amorphous InGaZnO4 (cooled at 270 K/ps), Ga atom (bonded to 5 O; 3.63 Å from the defect) at an O vacancy holding one H (charge -1; as H on metal; the missing O was bonded to 1 In and 3 Zn; nearest metals In at 1.6 Å, In at 1.8 Å, Zn at 2.0 Å, Zn at 3.6 Å and In at 3.9 Å); r²SCAN (remark: not checked against measurements; a learned potential made the glass; metals trap two of the electrons, and in HSE06 such forms are almost never as stable as charge +1; includes a lasting rearrangement of the glass; without the cell's charged background, about 0.2 eV higher per unit of positive charge; with the core hole its sign may differ); initial-state contribution to the Ga 1s binding energy shift from the average over Ga atoms in the defect-free film: -0.22 eV; defect-induced initial-state shift in the Ga 1s binding energy of the same atom: 0.06 eV